DFT results

* CuNaO in I4/mmm, No. 139, -3.6% biaxial strain in the (001) plane, other dimensions held: PBE (remark: doubtful) mean in-plane stress, positive in tension -5.573 GPa
* NbAlO$_4$ in P-4m2, No. 115: LAK (remark: without LO-TO splitting) highest zone-center phonon 728 cm⁻¹